Calculated properties

In₂Fe₄Ti₅ in Cmmm
functional: DFT-r2SCAN
formation energy per atom: -0.18 eV/atom

Mo₂Ni₆Sb₂O₁₇ in P1̄
functional: r2SCAN+U+rVV10
formation energy per atom: -1.50 eV/atom

IrScCa in P4/nmm
functional: DFT-r2SCAN
formation energy per atom: -0.69 eV/atom

Ni₃CaLi₂O₈ in P4₃32
functional: DFT-r2SCAN
formation energy per atom: -1.59 eV/atom

Ga₄Zr₁₀Sc₂C₇I in R3̄m
functional: DFT-r2SCAN
formation energy per atom: -0.86 eV/atom

Al₃OsCo₂ in P3̄m1
functional: DFT-r2SCAN
formation energy per atom: -0.51 eV/atom

PdRhBa₂ in Cm
functional: DFT-r2SCAN
formation energy per atom: -0.36 eV/atom

Al₈Mn₅ in C2/m
functional: DFT-r2SCAN
formation energy per atom: -0.27 eV/atom
expt.: Al8Mn5 (R3m): formation enthalpy -40.8 kcal/mol (298 K)